Li2MnSiS4 (Pna21) | r²SCAN | electron DOS effective mass: 1.9 m_0 | NC (300 K): 6.6e+19 cm⁻³ | gap to the next-higher conduction band in the same spin channel: 0.12 eV | effective mass of holes: 5.5 m_0 | density-of-states mass md* for holes: 4.6 m_0 | effective valence band density of states (300 K): 2.5e+20 cm⁻³
Sr2YbPaO6 (R-3m) | r2SCAN shifted to the HSE06 gap | direct absorption edge (α = 1 μm⁻¹): 4.85 eV | calculated absorption edge offset above Eg: 0.18 eV | direct absorption edge (α = 10 μm⁻¹): 6.17 eV | direct optical absorption coefficient α at λ = 589 nm: 0.00 per μm | ideal solar conversion efficiency of a 0.5 micron thick PV cell without phonon-assisted absorption: 0.0 %
Na3TaSeS3 (R3m) | r2SCAN+rVV10 | electric field gradient Vzz at Na: -1.09 ×10²¹ V/m² | Na-site field-gradient asymmetry parameter: 0.02 | modulus of the sodium nuclear quadrupole coupling e²Qq/h: 2.74 MHz | highest nuclear quadrupole resonance frequency of sodium: 1.37 MHz | electric field gradient Vzz at Ta: 3.11 ×10²¹ V/m² | Ta-site field-gradient asymmetry parameter: 0.00
LaY3Co (Pm-3m, cubic) | r²SCAN | lanthanum 5d density of states at the Fermi energy per eV per lanthanum atom: 1.86 | lanthanum 4f density of states at the Fermi energy per eV per lanthanum atom: 0.15 | yttrium 4d density of states at the Fermi energy per eV per yttrium atom: 0.84 | cobalt 3d density of states at the Fermi energy per eV per cobalt atom: 0.65